DFT results

When BaAg3Ga intermetallic (I4mm, No. 107) is calculated with GGA-PBEsol, the D(E) averaged from about 0.4 eV below to about 0.4 eV above EF is 0.485 states/eV per atom and the highest zone-center phonon frequency of the computed cell is 176.4 cm^-1.